DFT results

[r2SCAN-D4//ωB97X-D3(BJ)] gas-phase DEA channel RhCl(PF3) + e⁻ → RhCl⁻ + PF3 (remark: not checked against measurements; a ground state's spin is unsure): thermodynamic threshold (T = 0 K) = 0.51 eV
[ωB97M-V//ωB97X-D3(BJ)] dissociative ionization of gaseous MoCl2I into MoClI + Cl⁺ + 2 e⁻ by electron impact (remark: not checked against measurements): thermodynamic threshold (T = 0 K) = 16.86 eV